Simulation summary

Compound & Symmetry & Case & Method & Remark & Result \\
\hline
AgSiAs & R3m & - & PBEsol & without LO-TO splitting & ω$_{max}$(Γ) 452 1/cm \\
Zr$_{6}$Ga$_{2}$P & P$\bar{6}$2m & - & PBEsol & without LO-TO splitting & ω$_{max}$(Γ) 377 1/cm \\
K$_{3}$Br$_{2}$ClF$_{6}$ & C2/m & - & PBEsol & - & mean atomic volume 23.6 A^3/atom \\
La2Ni2GeAs & P-6m2 & - & r2SCAN & - & phonon-limited basal-plane resistivity at 300 K 32.53 μΩ cm; phonon resistivity ρ$_{ph}$ parallel to c at T = 300 K 625.2 μΩ cm; electron-phonon coupling strength λ 0.340; electron MFP at 300 K 5.510 nm \\
Ru$_{2}$IrNi & Pmm2 & - & r2SCAN & - & electrical resistivity at 300 K 17.1 μΩ cm \\
SrPbV2O8 & P-3 & - & PBEsol & - & computed E$_{g}$ 2.24 eV \\
FeNi$_{4}$ & Immm & ε$_{biax}$ = -1.5% in the (100) plane & PET-OMat-S (machine-learned potential) & - & lowest ω$_{opt}$(Γ) (< 0 if imaginary) 124.5 1/cm \\
Zr$_{2}$Ti$_{3}$VO$_{2}$ & Imm2 & - & PET-MAD-S 1.6 (machine-learned potential) & - & mean atomic volume 14.4 A^3/atom \\
Ta$_{2}$HfSi$_{6}$ & C222 & - & PET-OMat-S (machine-learned potential) & without LO-TO splitting & ω$_{max}$(Γ) 386 1/cm \\
MgCdSe$_{2}$ & P$\bar{4}$m2 & - & LAK & - & mean atomic volume 28.4 A^3/atom \\
Ru$_{2}$CuAl$_{3}$ & P4/mmm & - & HISS & - & near-Fermi-level density of states (DOS, window half-width ≈ 0.4 eV) 0.188 states/eV per atom \\
Ga$_{3}$AlP$_{2}$Sb$_{2}$ & R3m & uniaxially strained by -1.2% along [11$\bar{2}$0] & HSE06 & - & computed smallest valence-to-conduction band gap at the same k-point 0.188 eV \\